Q: What does DFT (r2SCAN) give for La3Zn3Ga2 (Cmcm)?
A: The number of 5d electrons per lanthanum atom in filled states is 2.4, the occupied La 5d band center relative to the Fermi level is -1.78 eV, the number of 4f electrons per lanthanum atom in filled states is 0.2, the occupied La 4f band center relative to the Fermi level is -1.14 eV, the number of 3d electrons per zinc atom in filled states is 9.9 and the occupied Zn 3d band center relative to the Fermi level is -7.21 eV.

Task: estimate the DFT (r2SCAN) result for K3Tl2RhO6 (C2/m).
Answer: number of 3p electrons per potassium atom in filled states 5.9, barycentre of the filled part of the K 3p band referenced to the valence band edge Ev -13.65 eV, number of 6s electrons per thallium atom in filled states 1.0, barycentre of the filled part of the Tl 6s band referenced to the valence band edge Ev -5.68 eV, number of 6p electrons per thallium atom in filled states 0.7 and barycentre of the filled part of the Tl 6p band referenced to the valence band edge Ev -3.77 eV

Task: estimate the DFT (r2SCAN) result for Rb2YbP2O7 (C2/c).
Answer: number of 3p electrons per phosphorus atom in filled states 0.9, occupied P 3p band center relative to the Fermi level -10.03 eV, number of 2p electrons per oxygen atom in filled states 4.7 and occupied O 2p band center relative to the Fermi level -7.83 eV

Q: What does DFT (r2SCAN) give for Ag6GeO4(SO4) (I41/amd)?
A: The number of 4d electrons per silver atom in filled states is 9.8, the occupied Ag 4d band center relative to the Fermi level is -2.96 eV, the number of 4s electrons per germanium atom in filled states is 0.5, the occupied Ge 4s band center relative to the Fermi level is -8.50 eV, the number of 4p electrons per germanium atom in filled states is 1.0 and the occupied Ge 4p band center relative to the Fermi level is -5.69 eV.

Task: estimate the DFT (r2SCAN) result for Eu2Ir3Ga9 (Cmcm).
Answer: number of 5d electrons per europium atom in filled states 2.1, occupied Eu 5d band center relative to the Fermi level -3.27 eV, number of 4f electrons per europium atom in filled states 6.7, occupied Eu 4f band center relative to the Fermi level -0.36 eV, number of 5d electrons per iridium atom in filled states 8.0 and occupied Ir 5d band center relative to the Fermi level -2.89 eV

Task: estimate the DFT (r2SCAN) result for LaMg9Ag2 (I41/amd).
Answer: number of 5d electrons per lanthanum atom in filled states 2.9, occupied La 5d band center relative to the Fermi level -1.15 eV, number of 4f electrons per lanthanum atom in filled states 0.1, occupied La 4f band center relative to the Fermi level -0.77 eV, number of 4d electrons per silver atom in filled states 9.9 and occupied Ag 4d band center relative to the Fermi level -5.23 eV

Task: estimate the DFT (r2SCAN) result for MnCoP2 (Pmn21).
Answer: number of 3d electrons per manganese atom in filled states 6.0, occupied Mn 3d band center relative to the Fermi level -2.47 eV, number of 3d electrons per cobalt atom in filled states 8.0, occupied Co 3d band center relative to the Fermi level -2.33 eV, number of 3p electrons per phosphorus atom in filled states 3.6 and occupied P 3p band center relative to the Fermi level -4.98 eV

Q: What does DFT (r2SCAN) give for ordered YCuGe0.5Si0.5 (P-6m2)?
A: The number of 4d electrons per yttrium atom in filled states is 2.1, the occupied Y 4d band center relative to the Fermi level is -2.76 eV, the number of 3d electrons per copper atom in filled states is 9.7, the occupied Cu 3d band center relative to the Fermi level is -3.60 eV, the number of 4s electrons per germanium atom in filled states is 1.4 and the occupied Ge 4s band center relative to the Fermi level is -9.07 eV.

Task: estimate the DFT (r2SCAN) result for Sr3YSn12 (P4/mmm).
Answer: number of 4d electrons per yttrium atom in filled states 2.2, occupied Y 4d band center relative to the Fermi level -2.81 eV, number of 5s electrons per tin atom in filled states 1.6, occupied Sn 5s band center relative to the Fermi level -6.96 eV, number of 5p electrons per tin atom in filled states 2.6 and occupied Sn 5p band center relative to the Fermi level -2.74 eV

Task: estimate the DFT (r2SCAN) result for ordered LaNi2Sn1.5Ge0.5 (P-4m2).
Answer: number of 4p electrons per germanium atom in filled states 2.9 and occupied Ge 4p band center relative to the Fermi level -3.07 eV

Q: What does r²SCAN+rVV10 give for C30H24CoN4O14 (P-1)?
A: The number of 2p electrons per nitrogen atom in filled states is 2.1, the barycentre of the filled part of the N 2p band referenced to the valence band edge Ev is -7.84 eV, the number of 1s electrons per hydrogen atom in filled states is 0.6, the barycentre of the filled part of the H 1s band referenced to the valence band edge Ev is -7.62 eV, the number of 3d electrons per cobalt atom in filled states is 7.2 and the barycentre of the filled part of the Co 3d band referenced to the valence band edge Ev is -1.78 eV.

Q: What does DFT (r2SCAN) give for PtP2 (Pnnm)?
A: The number of 5d electrons per platinum atom in filled states is 8.6, the barycentre of the filled part of the Pt 5d band referenced to the valence band edge Ev is -5.29 eV, the number of 3p electrons per phosphorus atom in filled states is 3.5 and the barycentre of the filled part of the P 3p band referenced to the valence band edge Ev is -4.84 eV.

Q: What does r²SCAN+U+rVV10 give for CuBrCl (Cm)?
A: The number of 3d electrons per copper atom in filled states is 9.4, the barycentre of the filled part of the Cu 3d band referenced to the valence band edge Ev is -3.40 eV, the number of 4p electrons per bromine atom in filled states is 5.4, the barycentre of the filled part of the Br 4p band referenced to the valence band edge Ev is -2.07 eV, the number of 3p electrons per chlorine atom in filled states is 5.5 and the barycentre of the filled part of the Cl 3p band referenced to the valence band edge Ev is -2.49 eV.

Q: What does DFT (r2SCAN) give for ScGe (Cmcm)?
A: The number of 3d electrons per scandium atom in filled states is 1.9, the occupied Sc 3d band center relative to the Fermi level is -1.83 eV, the number of 4s electrons per germanium atom in filled states is 1.4, the occupied Ge 4s band center relative to the Fermi level is -8.98 eV, the number of 4p electrons per germanium atom in filled states is 3.1 and the occupied Ge 4p band center relative to the Fermi level is -3.11 eV.

Task: estimate the r²SCAN+rVV10 result for Na3LuI6 (C2).
Answer: number of 5d electrons per lutetium atom in filled states 1.9, number of 4f electrons per lutetium atom in filled states 14, barycentre of the filled part of the Lu 4f band referenced to the valence band edge Ev -4.25 eV, number of 5p electrons per iodine atom in filled states 5.5 and barycentre of the filled part of the I 5p band referenced to the valence band edge Ev -1.19 eV

Task: estimate the DFT (r2SCAN) result for VFe8 (I4/mmm).
Answer: number of 3d electrons per vanadium atom in filled states 3.9, occupied V 3d band center relative to the Fermi level -2.37 eV, number of 3d electrons per iron atom in filled states 6.8 and occupied Fe 3d band center relative to the Fermi level -2.36 eV

Q: What does DFT (r2SCAN) give for ZrTi2Ru (Immm)?
A: The number of 4d electrons per zirconium atom in filled states is 3.1, the occupied Zr 4d band center relative to the Fermi level is -2.11 eV, the number of 3d electrons per titanium atom in filled states is 2.9, the occupied Ti 3d band center relative to the Fermi level is -1.49 eV, the number of 4d electrons per ruthenium atom in filled states is 7.4 and the occupied Ru 4d band center relative to the Fermi level is -2.82 eV.

Q: What does DFT (r2SCAN) give for Ti9ZnIn2 (P4/mmm)?
A: The number of 5p electrons per indium atom in filled states is 2.9 and the occupied In 5p band center relative to the Fermi level is -2.44 eV.

Task: estimate the r²SCAN+rVV10 result for Y5Bi3 (P63/mcm).
Answer: number of 4d electrons per yttrium atom in filled states 2.2, occupied Y 4d band center relative to the Fermi level -1.88 eV, number of 6s electrons per bismuth atom in filled states 1.6, occupied Bi 6s band center relative to the Fermi level -11.58 eV, number of 6p electrons per bismuth atom in filled states 3.7 and occupied Bi 6p band center relative to the Fermi level -3.21 eV

Task: estimate the r²SCAN+rVV10 result for Ag2HgTeBr2 (Cmc21).
Answer: number of 4d electrons per silver atom in filled states 9.9, barycentre of the filled part of the Ag 4d band referenced to the valence band edge Ev -2.84 eV, number of 5d electrons per mercury atom in filled states 9.9, barycentre of the filled part of the Hg 5d band referenced to the valence band edge Ev -6.80 eV, number of 5s electrons per tellurium atom in filled states 1.9 and barycentre of the filled part of the Te 5s band referenced to the valence band edge Ev -11.19 eV

Task: estimate the DFT (r2SCAN) result for LiLa2Rh4As3 (P-4m2).
Answer: number of 4s electrons per arsenic atom in filled states 1.5, occupied As 4s band center relative to the Fermi level -11.93 eV, number of 4p electrons per arsenic atom in filled states 3.5 and occupied As 4p band center relative to the Fermi level -4.25 eV

Q: What does r²SCAN+U give for Mn3SbO8 (P63mc)?
A: The number of 3d electrons per manganese atom in filled states is 4.8, the occupied Mn 3d band center relative to the Fermi level is -5.30 eV, the number of 5s electrons per antimony atom in filled states is 0.7, the occupied Sb 5s band center relative to the Fermi level is -9.82 eV, the number of 5p electrons per antimony atom in filled states is 1.0 and the occupied Sb 5p band center relative to the Fermi level is -6.55 eV.

Q: What does r²SCAN+U give for Gd3UO4Cl4 (Pmm2)?
A: The number of 5f electrons per uranium atom in filled states is 3.2, the barycentre of the filled part of the U 5f band referenced to the valence band edge Ev is -0.28 eV, the number of 2p electrons per oxygen atom in filled states is 4.8, the barycentre of the filled part of the O 2p band referenced to the valence band edge Ev is -5.06 eV, the number of 3p electrons per chlorine atom in filled states is 5.4 and the barycentre of the filled part of the Cl 3p band referenced to the valence band edge Ev is -5.60 eV.

Task: estimate the DFT (r2SCAN) result for La5MgIr3O16 (P-1).
Answer: number of 2p electrons per oxygen atom in filled states 4.8 and barycentre of the filled part of the O 2p band referenced to the valence band edge Ev -3.46 eV